Computed values

## CrGa4Ge (I4/mcm)
r²SCAN results
volume: 17.4 Å³ per atom